First-principles data

[DFT (r2SCAN)] bcc Mo symmetric tilt Σ9 (221)/[1-10] GB with Ag solute, solute replacing Mo at 0.8 Å from the GB plane, coverage of 1 atom per 0.89 nm² (remark: this method missed its lab check): E_seg vs. substitutional solute in bulk Mo (E_seg < 0: segregation favored) = -1.13 eV
[RPBE] P segregated to the coincidence interface between Mo(110) and Si-terminated 3C-SiC(111), solute coverage 1 atom per 0.84 nm², 6:5 coincidence cell, 19.5° rotation, SiC strained 2.3% and 0.2% (remark: not checked against measurements; an idealized interface, with no sites tried inside the SiC): E_seg at the most favorable segregation site, relative to a substitutional site in bulk Mo (negative if bound) = -1.19 eV
[RPBE] Ag at the coincidence interface of Mo(001) with TiN(001), one solute atom per 0.79 nm², matched at 8:9 surface cells, rotated by 45°, TiN strained by -0.7% and -0.7% (remark: not checked against measurements; an idealized interface, with no sites tried inside the TiN): E_seg at the most favorable segregation site, relative to a substitutional site in bulk Mo (negative if bound) = -2.08 eV
[DFT (r2SCAN)] Si at the coincidence-site interface formed by joining Mo(110) to Ru(0001), substituting on the most open Mo site, one solute atom per 1.05 nm², matched at 15:16 surface cells, rotated by 24.7°, Ru strained by 3% and 0.9% (remark: not checked against measurements; an idealized interface, with no sites tried inside the Ru): E_seg vs. substitutional solute in bulk Mo (E_seg < 0: segregation favored) = -0.53 eV
[DFT (r2SCAN)] Cu at the Mo(110)/β-Si3N4(0001) coincidence interface, substituting on the most open Mo site, one solute atom per 1.05 nm², matched at 15:2 surface cells, rotated by 19.5°, Si3N4 strained by 3.6% and 1.5% (remark: not checked against measurements; an idealized interface, with no sites tried inside the Si3N4): E_seg vs. substitutional solute in bulk Mo (E_seg < 0: segregation favored) = -0.76 eV
[DFT (PBEsol)] Cl-segregated Mo(110)/wz-AlN(000-1) coincidence interface, N-terminated, solute coverage 1 atom per 0.84 nm², 6:5 coincidence cell, 19.5° rotation, AlN strained 1.4% and -0.6% (remark: not checked against measurements; an idealized interface, with no sites tried inside the AlN): E_seg at the most favorable segregation site, relative to a substitutional site in bulk Mo (negative if bound) = -2.47 eV
[DFT (r2SCAN)] Re at the coincidence interface of Mo(110) with bcc Ta(110), substituting on the most compressed Mo site, one solute atom per 0.63 nm², matched at 9:8 surface cells, rotated by 19.5°, Ta strained by 1.1% and 1.1% (remark: not checked against measurements; an idealized interface, with no sites tried inside the Ta; an atom of the conductor has entered the other material): E_seg vs. substitutional solute in bulk Mo (E_seg < 0: segregation favored) = -0.06 eV
[DFT (r2SCAN)] Re at the coincidence interface of Mo(110) with Al-terminated α-Al2O3(0001), substituting on the most compressed Mo site, one solute atom per 0.77 nm², matched at 11:4 surface cells, rotated by 7.1°, Al2O3 strained by 2.4% and -3.9% (remark: not checked against measurements; an idealized interface, with no sites tried inside the Al2O3; the cell's two interfaces act on each other across the thin layer): E_seg vs. substitutional solute in bulk Mo (E_seg < 0: segregation favored) = 0.35 eV
[DFT (r2SCAN)] Re at the Mo/TaN coincidence phase boundary, (110) plane of Mo against the N-terminated (0001) plane of WC-type TaN, substituting on the most open Mo site, one solute atom per 1.05 nm², matched at 15:14 surface cells, rotated by 0.4°, TaN strained by 1.4% and -0.7% (remark: not checked against measurements; an idealized interface, with no sites tried inside the TaN): E_seg vs. substitutional solute in bulk Mo (E_seg < 0: segregation favored) = -0.13 eV